Computed values

Calculations on the 121Sb Mössbauer spectrum of Sr₂AlSbSe₅ in Cmc2₁, #36 with r2SCAN+rVV10 yield an isomer shift at Sb nuclei (InSb standard) of -7.52 mm/s, a quadrupolar coupling constant at the Sb nucleus of 4.96 mm/s, a main component V_zz of the EFG tensor at Sb of -11.3 ×10²¹ V/m² and a (V_xx − V_yy)/V_zz at the Sb site of 0.07.
With DFT (r2SCAN), we obtain for the 121Sb Mössbauer spectrum of PbAl₂Sb₂O₇ in R32, #155 an isomer shift at Sb nuclei (InSb standard) of -1.87 mm/s, a quadrupolar coupling constant at the Sb nucleus of 14.81 mm/s, a main component V_zz of the EFG tensor at Sb of -33.8 ×10²¹ V/m² and a (V_xx − V_yy)/V_zz at the Sb site of 0.00.
Calculations on the 121Sb Mössbauer spectrum of Ti8Co2PdSb4 in I-42m with DFT (r2SCAN) yield an isomer shift at Sb nuclei (InSb standard) of 1.81 mm/s, a quadrupolar coupling constant at the Sb nucleus of -3.47 mm/s, a main component V_zz of the EFG tensor at Sb of 7.92 ×10²¹ V/m² and a (V_xx − V_yy)/V_zz at the Sb site of 0.34.
With DFT (r2SCAN), we obtain for the 121Sb Mössbauer spectrum of RbSbB₂O₆ in Cc, #9 an isomer shift at Sb nuclei (InSb standard) of 9.11 mm/s, a quadrupolar coupling constant at the Sb nucleus of 3.04 mm/s, a main component V_zz of the EFG tensor at Sb of -6.92 ×10²¹ V/m² and a (V_xx − V_yy)/V_zz at the Sb site of 0.85.